DFT results

Compound; Symmetry; Theory; Remark; C11 [GPa]; C12 [GPa]; C13 [GPa]; C22 [GPa]; C23 [GPa]; C33 [GPa]
Ca3Cu2Si4O14; C2/c; DFT (r2SCAN); elastically unstable; 80.3; 70.6; 43.1; 175; 69.1; 146